First-principles data

Compound	Space group	Method	Result
O8Sn3Ti	Immm	rigid-ion Morse (force field)	highest zone-centre vibration of the computed cell 878.6 cm⁻¹; energy of mixing from SnO2 and TiO2 in the P42/mnm structure 6.825 meV/atom
Si4W3	I4/mmm	rVV10	volume 14.2 Å³/atom
ordered Ba0.5Sr0.5SnS2	P2/m	WC	formation energy -1.40 eV/atom
ZrTa2Nb3	P4/mmm	DFT-PBEsol	resistivity times mean free path, ρλ (in the basal plane) 4.533 10⁻¹⁶ Ω m²; resistivity times mean free path, ρλ (along c) 8.215 10⁻¹⁶ Ω m²; Poisson's ratio (Hill average) 0.389; longitudinal speed of sound in a polycrystal 4.396 km/s; transverse speed of sound in a polycrystal 1.873 km/s; elastic Debye temperature 239.3 K